Calculated properties

Crystal, Case, Functional, Remark, Result
SiI4 adsorbate on non-crystalline Al2O3 with an areal density of 7.2 OH groups per nm², "undissociated, 0.90 molecules/nm²", r2SCAN+rVV10, "one small patch, and a learned potential made the glass; the surface is metastable, as it has a lower form; at best metastable, as a reacted form is lower in r2SCAN+rVV10", "shortest bond from adsorbate Si to surface O 1.84 Å; shortest hydrogen bond (O-H···I, from the surface's H to the acceptor) 2.76 Å; largest change in I-Si bond length on adsorption 0.144 Å"
gas-phase reaction HiPr-amd → CH3CH(CH3)NC(CH3)NC(CH3)CH3 + H2, "HiPr-amd: N,N'-diisopropylacetamidine", optB88-vdW//PBE0-D3(BJ), not checked against measurements, reaction enthalpy at 298 K 80.3 kJ/mol